Computed values

ZrCl4 adsorbed on amorphous Si3N4 with 4.3 NH2 and 4.3 NH per nm² (1.16 nm² cell, gas at 10 Pa) was studied in transition-state theory on optB88-vdW//r²SCAN+rVV10 (remark: not checked against measurements; one patch of a glass that a learned potential made; the slab has a lower form), where its log10 of the equilibrium fractional coverage by the intact molecule, ignoring reactions (250 °C) equals 0.0.

Within rev-vdW-DF2, interstitial F in the Ru(0001) subsurface (1.7 F atoms/nm², most stable site 2.15 to 4.3 Å deep) (remark: this method missed its lab check on pure metals) is found to have an absorption energy (F taken from gaseous HF minus ½ H2, negative if exothermic) of 5.97 eV and an energy relative to F on the surface of 6.41 eV.

The reaction CH3* + H* → CH4(g) (recombinative desorption) at two neighbouring top atoms (Al-CH3 and Ga-H) on otherwise H-covered GaN(0001) (H on three top atoms in four, 1.05 nm² cell) was studied in transition-state theory on rev-vdW-DF2//r²SCAN+rVV10 (remark: r2SCAN+rVV10 missed its lab check on barriers), where its log10 of the rate constant of crossing the barrier in s⁻¹ (700 °C) equals 2.7, its log10 of the rate constant of crossing the barrier in s⁻¹ (900 °C) equals 4.5 and its log10 of the rate constant of crossing the barrier in s⁻¹ (1100 °C) equals 5.7.

Within PBEsol, polar orthorhombic (Pca21) HfO2 with Ca on 9.38% of the cation sites and compensating vacancies on 4.69% of the O sites (stress-free, one quasi-random Hf29Ca3O61 cell) (remark: not checked against measurements; the polar phase is strongly distorted; a more distorted form of the stress-free polar phase is lower) is found to have a mean optical permittivity of 4.92.

Within PBEsol at r²SCAN's lattice, a Li–Sn defect pair (Li_Ga–Sn_Ga) in Ga1 N1 (charge 0, C1 symmetry, local vibrational mode: the 3rd highest of 5, in a phonon gap) (remark: its lab check passed, but had no case like this) is found to have a harmonic wavenumber of 390 cm-1.

Within LAK on r²SCAN geometries, a Zn atom (bonded to 4 O at 1.95 to 2.00 Å) (the higher in coupling of 2 such) in amorphous 5:1:6 indium-gallium-zinc oxide (defect-free, quenched sample 1) (remark: such values missed their lab check; a learned potential made the glass) is found to have a quadrupole coupling C_Q of ⁶⁷Zn of 12.4 MHz.

gaseous ZnH(SiMe3) (name: hydrido(trimethylsilyl)zinc) was studied in ωB97M-V//ωB97X-D3(BJ) (remark: not checked against measurements), where its vertical ionization energy equals 8.61 eV and its adiabatic ionization energy equals 7.99 eV.

Within r²SCAN, an O atom (bonded to 1 In, 1 Ga and 1 Zn; 3.37 Å from the defect) at interstitial H (charge -1; as H on metal; nearest metals In at 1.8 Å, In at 2.1 Å, Ga at 2.9 Å, In at 3.0 Å and Ga at 3.4 Å) in amorphous 2:3:1 indium-gallium-zinc oxide (remark: such values missed their lab check; a learned potential made the glass; usually not the lowest form at this charge) is found to have a quadrupole coupling C_Q of ¹⁷O of 5.37 MHz and a field-gradient asymmetry η of 0.84.

Within r²SCAN on r²SCAN+rVV10 geometries, a free-standing (100) film of 6 cation layers cut from polar orthorhombic (Pca21) HfO2 (polar axis c, 1×2 cell, bare, doped with 2 La for Hf and 1 O vacancy per 51 Å² cell, dopants in the outermost cation layer) (remark: the same calculation in r2SCAN+rVV10 missed its lab check; the doped film is only metastable; the doped film is only metastable with the dopants in the middle) is found to have a segregation energy from the film's middle (negative if favorable) of -1.469 eV per La.

the gas-phase reaction Al(CH3)Cl2 → AlCl2 + CH3 was studied in CCSD(T)//PBE0-D3(BJ) (remark: not checked against measurements), where its reaction enthalpy at 298 K equals 348.4 kJ/mol.

The etch step (*GeH)(*Si)2SiH + HF(g) → (*GeH)(*Si)SiHF + *SiH (HF breaking the Si-Si back bond) on H-terminated Si0.5Ge0.5(100)-(2×1) with one H per dimer atom (at the Si that starts bonded to H at 1.49, Si at 2.35, Si at 2.36 and Ge at 2.46 Å, whose 2.36 Å bond breaks, 1.22 nm² cell) was studied in rev-vdW-DF2//r²SCAN+rVV10 (remark: not checked against measurements; one random arrangement of the alloy), where its adsorption energy before reaction (negative if bound) equals -0.21 eV and its reaction energy (from the separated reactants to the product) equals -0.53 eV.

Within PBEsol, B incorporated on the Al sublattice (B_Al) in Al1 As1 (neutral) is found to have a distance from B to As (the 4 nearest As) of 2.17 Å and a stretching force constant between B and As (the 4 nearest As) of 4.4 eV/Å².

Within binary-encounter-Bethe (BEB) theory on Hartree-Fock orbitals with an ωB97M-V threshold, gaseous ReH (name: rhenium monohydride) (remark: not checked against measurements; Hartree-Fock's electronic state may differ from DFT's) is found to have an electron-impact ionization rate coefficient (Maxwellian electrons, kT = 2 eV) of 6.3e-16 m³/s, an electron-impact ionization rate coefficient (Maxwellian electrons, kT = 3 eV) of 3.4e-15 m³/s, an electron-impact ionization rate coefficient (Maxwellian electrons, kT = 5 eV) of 1.6e-14 m³/s and an electron-impact ionization rate coefficient (Maxwellian electrons, kT = 10 eV) of 6e-14 m³/s.

the (-121) twin boundary of monoclinic HfO2 was studied in r²SCAN (remark: from thin grains and few k-points, so it can be tenths of an eV off; the two grains' band edges are offset, which narrows the gap), where its highest occupied level relative to the bulk valence band maximum equals -0.03 eV and its lowest empty level relative to the bulk conduction band minimum equals -0.27 eV.

The etch step *CoBr + *Br → CoBr2(g) (the Co is an adatom, and takes Br from the terrace) on Co(0001) with 4.8 Br/nm² on the terrace (0.84 nm² cell) was studied in transition-state theory on rev-vdW-DF2//r²SCAN+rVV10 (remark: not checked against measurements; the products lie above the transition state), where its log10 of the rate constant of crossing the barrier in s⁻¹ (25 °C) equals 11.6, its log10 of the rate constant of crossing the barrier in s⁻¹ (250 °C) equals 11.9 and its log10 of the rate constant of crossing the barrier in s⁻¹ (600 °C) equals 12.1.

One CO molecule in OSG network (SiCOH) of composition Si27C18O45H54 with 1.5 silicon atoms per CH3 group (at one cell's bottleneck, centred 1.91 Å from the nearest atom of the undisturbed glass, closest contact C to H 2.48 Å) was studied in r²SCAN+rVV10 (remark: not checked against measurements; the glass is a bond-switching model; the top is approximate, as no saddle converged), where its barrier to permeation (highest point of the easiest path through the glass, relative to the free gas) equals -0.04 eV, its barrier to diffusion (highest point of the easiest path through the glass, relative to the lowest site) equals 0.16 eV and its zero-point correction to the barrier to permeation equals 0.02 eV.

Mo incorporated on the Si sublattice (Mo_Si) in 4H-SiC in P6_3mc, #186 (on the quasi-cubic site of Si, net spin 0 μB at charge +2 and 1 μB at charge +1) was studied in HISS (remark: such values missed their lab check), where its emission width at 0 K (electron capture at charge +2) equals 0.43 eV.

The band of the wag of SiH2 bonded to two Si (one mode per cell) at the reacting site before the step SiH2* → Si* + H2(g) (bridging the two atoms of one dimer (Si and Si)) on otherwise uncovered (001) face of silicon in its 2×1 reconstruction (2.4 nm² cell) was studied in PBEsol (remark: not checked against measurements; rough, from few k-points), where its infrared intensity (per cell, summed over both in-plane directions) equals 16 km/mol.

The reaction N-H* + GaMe3 → N-GaMe2* + CH4 (first ligand exchange) on AlN(10-10) with NH2 and H coadsorbed on all surface Al and N sites, respectively (one per site) (0.93 nm² cell) was studied in r²SCAN+rVV10 (remark: not checked against measurements), where its adsorption energy before reaction (negative if bound) equals -1.10 eV, its reaction energy (from the separated reactants to the separated products) equals -0.89 eV, its reaction energy (from the separated reactants to the separated products, at the best site found) equals -1.86 eV and its reaction energy (from the separated reactants to the adsorbed products, before desorption) equals -0.77 eV.

thermal ALD of CoSi on Co/Si-terminated CoSi(100) from Co(acac)2, then SiH4, then H2 (doses: 10 Pa for 2 s then 100 Pa for 10 s then 100 Pa for 10 s, with 5 s purges, acac: acetylacetonate) was studied in a mean-field microkinetic model on rev-vdW-DF2 (worse than guessing on published processes) (remark: this model missed its lab check; growth from the precursor alone may be false; the model has no sink for the precursor's carbon, so any that stays limits growth; by-products leave only because the model's crowding weakens their binding; self-limited growth, off the film's composition), where its net Co growth per cycle (400 °C) equals 1.4 atoms/nm² and its net Si growth per cycle (400 °C) equals 2.8 atoms/nm².

CpH(ads) → Cp(ads) + H(ads) on Mo(110) was studied in rev-vdW-DF2 (remark: this method missed its lab check), where its activation barrier from the adsorbed reactant equals 0.25 eV and its energy of the transition state relative to the gas-phase reactant equals -2.27 eV.

Within HSE06 on r²SCAN geometries, an O atom (bonded to 2 In and 3 Zn at 1.96 to 2.37 Å) in amorphous 5:1:3 indium-gallium-zinc oxide (defect-free, quenched sample 2) (remark: such values missed their lab check; a learned potential made the glass) is found to have a quadrupole coupling C_Q of ¹⁷O of 1.36 MHz.

Within RPBE on rescaled rev-vdW-DF2 geometries, W in place of one Ta atom 2.2 Å below the Ta(110) surface (remark: the same calculation in rev-vdW-DF2 missed its lab check on pure metals) is found to have a substitution energy (W taken from solid W, Ta returned to solid Ta) of -0.14 eV and a segregation energy (from the like site 4.6 Å deep, negative if this site is favored) of 0.05 eV.

The reaction O-H* + O-Sn(NMe2)3* → (O)2Sn(NMe2)2* + HNMe2 (later ligand exchange; following O-H* + Sn(NMe2)4 → O-Sn(NMe2)3* + HNMe2; the grafted Sn is bonded to one O of the surface) on amorphous SiO2 with 4.1×10¹⁴ OH/cm² (1.45 nm² cell) was studied in rev-vdW-DF2//r²SCAN+rVV10 (remark: not checked against measurements; one patch of a glass that a learned potential made), where its reaction energy (to the separated products) equals 0.42 eV, its reaction energy (to the adsorbed products, before desorption) equals -0.37 eV and its desorption energy of the gaseous product equals 0.78 eV.

wurtzite GaN alloyed with Be and Hf at 25% and 25% of the cation sites, respectively (stress-free, one quasi-random Ga24Be12Hf12N48 cell, single domain) was studied in r²SCAN (remark: not checked against measurements), where its piezoelectric constant e33 equals 1.84 C/m², its piezoelectric constant e31 equals -0.21 C/m², its piezoelectric constant e15 equals -0.02 C/m² and its piezoelectric constant e31,f of a clamped film equals -1.03 C/m².

The reaction MoCl5 → MoCl4* + Cl* at a full inhibitor layer of butyl(dimethylamino)dimethylsilane (bound by SiMe2(nBu)(NMe2) + H* → SiC6H15* + C2H7N; 2.7 per nm²), less one molecule per cell, on amorphous Al2O3 with 7.2 OH per nm² (1.11 nm² cell, gas at 10 Pa) was studied in transition-state theory on rev-vdW-DF2//r²SCAN+rVV10 (remark: not checked against measurements; an unconfirmed saddle; one patch of a glass that a learned potential made; the reference layer relaxed to a lower form; the slab has a lower form; with estimated vibrations), where its log10 of the rate constant of the reaction from the adsorbed state in s⁻¹ (400 °C) equals 3.4.

an isolated Cu adatom on Rh(111) under 3% biaxial compressive strain was studied in PBEsol, where its distance to the nearest Rh atom (at its lowest site) equals 2.47 Å, its height above the clean surface's outermost atom (at its lowest site) equals 1.95 Å, its Bader charge (at its lowest site) equals 0.20 e, its magnitude of its Hirshfeld spin moment (at its lowest site) equals 0.00 μB and its energy in the hcp hollow less that in the fcc hollow equals 0.028 eV.

Within ωB97M-V/SMD//B3LYP-D4 with 12 explicit outer waters, aqueous-phase [Bi(C6H5N3)(H2O)7]3+ (dodecahedral, singlet, ligand bound by 1 ring N, protonated at ring N; ligand, in any protonation state: benzotriazole) is found to have a total intrinsic atomic orbital charge on the outer waters of 0.58 e.

the aqueous cleavage of the Ti-O bond of Ti(OH)2F-OTi(OH)3 (a cluster model of TiO2) by OH⁻ (3 further explicit waters, etchant at 1 mol/L, hydrolysis) was studied in PBE0-D3(BJ)/SMD//B3LYP-D4 (remark: this method missed its lab check; includes the metal's uptake of water; the metal may hold too few waters; forms with a further bridge, which can be much lower, were left out), where its Gibbs energy of the reactant complex relative to the separated reactants (25 °C) equals -57.3 kJ/mol, its Gibbs energy of the transition state relative to the separated reactants (Ti-O breaks, 25 °C) equals -9.4 kJ/mol and its Gibbs energy of the product complex relative to the separated reactants (25 °C) equals -26.7 kJ/mol.

Within DD-RSH-CAM, W on Cd's site in zinc-blende CdS in F-43m (remark: a further charge may be stable) is found to have a lowest stable charge of 0.00 e.

Within binary-encounter-Bethe (BEB) theory on Hartree-Fock orbitals with an ωB97M-V threshold, gaseous TiF2(NH2) (name: amidodifluorotitanium) (remark: not checked against measurements; Hartree-Fock's electronic state may differ from DFT's) is found to have a peak total electron-impact ionization cross section of 7.45 Å² and an electron energy at the peak of the ionization cross section of 100 eV.

wurtzite AlN alloyed with Ca and Ti at 8.33% and 8.33% of the cation sites, respectively ((0001) film at 0% biaxial strain, one quasi-random Al40Ca4Ti4N48 cell, single domain) was studied in r²SCAN (remark: not checked against measurements), where its elastic constant C11 equals 337 GPa, its elastic constant C12 equals 137 GPa, its elastic constant C13 equals 115 GPa, its elastic constant C33 equals 298 GPa and its elastic constant C44 equals 103 GPa.